Simulation summary

[PBE+D3(BJ)] Zn3InAlO6 (No. 160) (remark: doubtful: it includes the strain energy of another functional's geometry): heat of formation = -1.62 eV per atom
[SevenNet-l3i5 (machine-learned potential)] Ba3ZrRuSnO9 (Amm2): heat of formation = -2.37 eV per atom
[WC] 2H-SiC (P63mc): heat of formation = -0.26 eV per atom; vs experimental value: SiC (β, cubic, F-43m): formation enthalpy = -65.3 kJ/mol (298 K)
[MACE-MPA-0 (machine-learned potential)] Ga3PAs2 (No. 156): heat of formation = -0.37 eV per atom
[RPBE] Al6PAs2Sb3 (No. 6) (remark: doubtful: it includes the strain energy of another functional's geometry): heat of formation = -0.31 eV per atom
[revPBE] Lu6AuIn (Pm-3) (remark: doubtful: it includes the strain energy of another functional's geometry): heat of formation = -0.21 eV per atom
[GGA-PBEsol] Sc2InAl2N5 (No. 12): heat of formation = -1.27 eV per atom
[MACE-MPA-0 (machine-learned potential)] Pb2SbNbO6 (No. 123): heat of formation = -1.68 eV per atom
[PET-OMat-S (machine-learned potential)] Zn3SSe2 (No. 71): heat of formation = -0.43 eV per atom
[PET-MAD-S 1.6 (machine-learned potential)] ordered ZnSe0.5Te0.5 (No. 156): heat of formation = -0.70 eV per atom
[GGA-PBEsol] Li2TaVO6 (No. 146): heat of formation = -2.55 eV per atom
[MACE-MPA-0 (machine-learned potential)] Li4Ag2ZnGa (No. 160): heat of formation = -0.27 eV per atom
[DFT-LDA] Ga3AlN3As (No. 156): heat of formation = -0.63 eV per atom
[r²SCAN+rVV10] InB5N5Sb (No. 156) (remark: doubtful: it includes the strain energy of another functional's geometry): heat of formation = -0.25 eV per atom
[AM05] Hf3Nb3CN5 (No. 99) (remark: doubtful: it includes the strain energy of another functional's geometry): heat of formation = -1.53 eV per atom
[PBE+U] AgNi3F7 (Imma): heat of formation = -2.07 eV per atom
[SCAN] SrPbZr2O6 (No. 123): heat of formation = -3.17 eV per atom
[r²SCAN] ScGa2AlSe6 (R3) (remark: doubtful: it includes the strain energy of another functional's geometry): heat of formation = -0.92 eV per atom
[MACE-MPA-0 (machine-learned potential)] Zr3Sc (No. 221): heat of formation = 0.03 eV per atom
[AM05] TaV3C4 (No. 221): heat of formation = -0.48 eV per atom
[PBE+U] SrBi2Cr2O7 (No. 5): heat of formation = -2.02 eV per atom
[PET-OMAD-S (machine-learned potential)] LiCuIn2S4 (No. 82): heat of formation = -0.73 eV per atom
[DFT-LDA] Ge4SSeTe2 (No. 1): heat of formation = -0.15 eV per atom
[GGA-PBE] chalcopyrite CuAlSe2 (I-42d): heat of formation = -0.65 eV per atom